Calculated properties

When Si–Si bond rupture in aqueous medium with OH⁻ as the etching species (silicon represented by the cluster Si(OH)₃–SiH(SiH₃)₂) (3 further explicit waters, etchant at 1 mol/L, associative path) is calculated with ωB97M-V/SMD//B3LYP-D4 (remark: this method missed its lab check; the change with temperature is unreliable), the Gibbs free energy of activation ΔG‡ at 80 °C for the greatest climb from the reactants or any previously reached minimum is 51.6 kJ mol⁻¹ and the log₁₀(k_TST/s⁻¹) per bond (80 °C, [etchant] = 1 M) is 5.2.

When the oxidation of SiH₂(OH)-GeH₃ (cluster model of SiGe) at the Si-Ge bond by CH₃CO₃H in the presence of HF in water (3 further explicit waters, etchant at 1 mol/L, its parts already together, multistep oxidation) is calculated with ωB97M-V/SMD//B3LYP-D4 (remark: this method missed its lab check; the change with temperature is unreliable; ωB97M-V's barriers for Ge and SiGe are far above those from measured etch rates), the Gibbs free energy of activation ΔG‡ at 80 °C for the greatest climb from the reactants or any previously reached minimum is 91.5 kJ mol⁻¹ and the log10 of the per-bond transition state theory rate in s⁻¹ at 80 °C with 1 M preformed etchant complex is -0.7.

When Zn-S bond breaking by HF(aq) in ZnS modeled as a Zn(OH)(H₂O)₂-SH cluster (3 further explicit waters, etchant at 1 mol/L, a path on which the metal first binds the new group) is calculated with ωB97M-V/SMD//B3LYP-D4 (remark: this method missed its lab check; the change with temperature is unreliable; the metal has fewer neighbors than in many solids, so may react far more easily than its film; the metal may hold too few waters; ωB97M-V's barriers on metals are below measured ones), the Gibbs free energy of activation ΔG‡ at 80 °C for the greatest climb from the reactants or any previously reached minimum is 67.2 kJ mol⁻¹ and the log₁₀(k_TST/s⁻¹) per bond (80 °C, [etchant] = 1 M) is 2.9.

When Si-O bond breaking by H₃PO₄(aq) in SiO₂ modeled as a Si(OH)₃-OSiH₃ cluster (1 further explicit water, etchant at 1 mol/L, associative path) is calculated with ωB97M-V/SMD//B3LYP-D4 (remark: this method missed its lab check; the change with temperature is unreliable), the Gibbs free energy of activation ΔG‡ at 80 °C for the greatest climb from the reactants or any previously reached minimum is 89.2 kJ mol⁻¹, the log₁₀(k_TST/s⁻¹) per bond (80 °C, [etchant] = 1 M) is -0.3, the Gibbs free energy of activation ΔG‡ at 160 °C for the greatest climb from the reactants or any previously reached minimum is 107.1 kJ mol⁻¹ and the log₁₀(k_TST/s⁻¹) per bond (160 °C, [etchant] = 1 M) is 0.0.

We ran ωB97M-V/SMD//B3LYP-D4 on Si–Cl bond scission via acid hydrolysis with H₃O⁺(aq) in the post-halogen-etch silicon model cluster Si(SiH₃)₃–Cl (2 further explicit waters, etchant at 1 mol/L, associative path) (remark: this method missed its lab check; the change with temperature is unreliable; rough, as its top isn't a saddle; probably too high, as the hydronium must stay beside the bond) and found that its Gibbs free energy of activation ΔG‡ at 80 °C for the greatest climb from the reactants or any previously reached minimum is 92.6 kJ mol⁻¹, its log₁₀(k_TST/s⁻¹) per bond (80 °C, [etchant] = 1 M) is -0.8, its Gibbs free energy of activation ΔG‡ at 160 °C for the greatest climb from the reactants or any previously reached minimum is 106.3 kJ mol⁻¹ and its log₁₀(k_TST/s⁻¹) per bond (160 °C, [etchant] = 1 M) is 0.1.

We ran ωB97M-V/SMD//B3LYP-D4 on NH₂O⁻ attack in aqueous solution that breaks the Si–Si bond of SiHF-Si on a (100)-type edge of a ten-atom silicon cage passivated with hydrogen (3 further explicit waters, etchant at 1 mol/L, associative path) (remark: this method missed its lab check; the change with temperature is unreliable; another path, with a much lower barrier, may be taken instead) and found that its Gibbs free energy of activation ΔG‡ at 80 °C for the greatest climb from the reactants or any previously reached minimum is 54.9 kJ mol⁻¹ and its log₁₀(k_TST/s⁻¹) per bond (80 °C, [etchant] = 1 M) is 4.8.

We ran ωB97M-V/SMD//B3LYP-D4 on the aqueous oxidation of the Si-Ge bond of SiH2-Ge on an edge of a ten-atom cage cut from silicon and capped with H, as on a (100) face, with Si elsewhere (a cluster model of SiGe) by H2O2 (3 further explicit waters, etchant at 1 mol/L, multistep oxidation) (remark: this method missed its lab check; the change with temperature is unreliable; ωB97M-V's barriers for Ge and SiGe are far above those from measured etch rates) and found that its Gibbs free energy of activation ΔG‡ at 80 °C for the greatest climb from the reactants or any previously reached minimum is 128.2 kJ mol⁻¹ and its log₁₀(k_TST/s⁻¹) per bond (80 °C, [etchant] = 1 M) is -6.1.

When W-O bond breaking by H₃PO₄(aq) in WO₃ modeled as a WO₂(OH)-OWO₂OH cluster (no further explicit waters, etchant at 1 mol/L, a path on which the metal first binds the new group) is calculated with ωB97M-V/SMD//B3LYP-D4 (remark: this method missed its lab check; the change with temperature is unreliable; rough, as its top isn't a saddle; the metal has fewer neighbors than in many solids, so may react far more easily than its film; the metal may hold too few waters; ωB97M-V's barriers on metals are below measured ones; forms with a further bridge, which can be much lower, were left out), the Gibbs free energy of activation ΔG‡ at 80 °C for the greatest climb from the reactants or any previously reached minimum is 31.9 kJ mol⁻¹, the log₁₀(k_TST/s⁻¹) per bond (80 °C, [etchant] = 1 M) is 8.2, the Gibbs free energy of activation ΔG‡ at 160 °C for the greatest climb from the reactants or any previously reached minimum is 39.8 kJ mol⁻¹ and the log₁₀(k_TST/s⁻¹) per bond (160 °C, [etchant] = 1 M) is 8.2.

We ran ωB97M-V/SMD//B3LYP-D4 on Si-Si bond scission by HF(aq) in SiF₃-Si(SiH₃)(GeH₃)₂ (a molecular model of SiGe) (3 further explicit waters, etchant at 1 mol/L, associative path) (remark: this method missed its lab check; the change with temperature is unreliable; B3LYP-D4 and ωB97M-V disagree, so the saddle may be misplaced; a lower path may exist) and found that its Gibbs free energy of activation ΔG‡ at 80 °C for the greatest climb from the reactants or any previously reached minimum is 92.8 kJ mol⁻¹ and its log₁₀(k_TST/s⁻¹) per bond (80 °C, [etchant] = 1 M) is -0.9.

When the reaction of the OH⁻ anion with Si(OH)₃–OSiH₃ (model compound for SiO₂) that cleaves the Si–O linkage in water (6 further explicit waters, etchant at 1 mol/L, associative path) is calculated with ωB97M-V/SMD//B3LYP-D4 (remark: this method missed its lab check; the change with temperature is unreliable), the Gibbs free energy of activation ΔG‡ at 80 °C for the greatest climb from the reactants or any previously reached minimum is 57.3 kJ mol⁻¹ and the log₁₀(k_TST/s⁻¹) per bond (80 °C, [etchant] = 1 M) is 4.4.

When hydrolytic cleavage of the gallium–oxygen bond of the Ga₂O₃ model compound Ga(OH)₂(H₂O)-OGa(OH)₂(H₂O) by H₃O⁺ in aqueous acid (3 further explicit waters, etchant at 1 mol/L, hydrolysis) is calculated with ωB97M-V/SMD//B3LYP-D4 (remark: this method missed its lab check; the change with temperature is unreliable; the metal has fewer neighbors than in many solids, so may react far more easily than its film; the metal may hold too few waters; ωB97M-V's barriers on metals are below measured ones; forms with a further bridge, which can be much lower, were left out), the Gibbs free energy of activation ΔG‡ at 80 °C for the greatest climb from the reactants or any previously reached minimum is 43.2 kJ mol⁻¹, the log₁₀(k_TST/s⁻¹) per bond (80 °C, [etchant] = 1 M) is 6.5, the Gibbs free energy of activation ΔG‡ at 160 °C for the greatest climb from the reactants or any previously reached minimum is 52.0 kJ mol⁻¹ and the log₁₀(k_TST/s⁻¹) per bond (160 °C, [etchant] = 1 M) is 6.7.

When the aqueous oxidation of the Si-Si bond of SiH(OSiH3)(SiH3)-SiH3 (a cluster model of silicon's native oxide) by ClO⁻ (3 further explicit waters, etchant at 1 mol/L, one-step oxidation) is calculated with ωB97M-V/SMD//B3LYP-D4 (remark: this method missed its lab check; the change with temperature is unreliable; only the oxidant's O transfer was searched, and its Cl transfer may be much faster), the Gibbs free energy of activation ΔG‡ at 80 °C for the greatest climb from the reactants or any previously reached minimum is 54.2 kJ mol⁻¹ and the log₁₀(k_TST/s⁻¹) per bond (80 °C, [etchant] = 1 M) is 4.8.

We ran ωB97M-V/SMD//B3LYP-D4 on the aqueous cleavage of the Si-H bond of Si-H on the dimer of a nine-atom cage cut from Si(100) and capped with H (a cluster model of silicon) by HF with H3O⁺ (3 further explicit waters, etchant at 1 mol/L, its parts already together, direct path with no adduct) (remark: this method missed its lab check; the change with temperature is unreliable) and found that its Gibbs free energy of activation ΔG‡ at 80 °C for the greatest climb from the reactants or any previously reached minimum is 147.7 kJ mol⁻¹ and its log10 of the per-bond transition state theory rate in s⁻¹ at 80 °C with 1 M preformed etchant complex is -9.0.

When the aqueous cleavage of the Si-N bond of SiF3-N(SiH3)2 (a cluster model of silicon nitride) by OH⁻ (2 further explicit waters, etchant at 1 mol/L, associative path) is calculated with ωB97M-V/SMD//B3LYP-D4 (remark: this method missed its lab check; the change with temperature is unreliable; ωB97M-V's Si-N barriers are far below those from measured etch rates), the Gibbs free energy of activation ΔG‡ at 80 °C for the greatest climb from the reactants or any previously reached minimum is 83.6 kJ mol⁻¹ and the log₁₀(k_TST/s⁻¹) per bond (80 °C, [etchant] = 1 M) is 0.5.

When the reaction of the OH⁻ anion with In(OH)F(H₂O)–NHIn(OH)₂(H₂O) (model compound for InN) that cleaves the In–N linkage in water (3 further explicit waters, etchant at 1 mol/L, hydrolysis) is calculated with ωB97M-V/SMD//B3LYP-D4 (remark: this method missed its lab check; the change with temperature is unreliable; the metal has fewer neighbors than in many solids, so may react far more easily than its film; the metal may hold too few waters; ωB97M-V's barriers on metals are below measured ones; forms with a further bridge, which can be much lower, were left out), the Gibbs free energy of activation ΔG‡ at 80 °C for the greatest climb from the reactants or any previously reached minimum is 68.1 kJ mol⁻¹ and the log₁₀(k_TST/s⁻¹) per bond (80 °C, [etchant] = 1 M) is 2.8.

We ran ωB97M-V/SMD//B3LYP-D4 on Ge-O bond breaking by HCl(aq) in SiGe modeled as a Ge(SiH₃)₃-OH cluster (3 further explicit waters, etchant at 1 mol/L, its parts already together, associative path) (remark: this method missed its lab check; the change with temperature is unreliable) and found that its Gibbs free energy of activation ΔG‡ at 80 °C for the greatest climb from the reactants or any previously reached minimum is 26.5 kJ mol⁻¹ and its log10 of the per-bond transition state theory rate in s⁻¹ at 80 °C with 1 M preformed etchant complex is 8.9.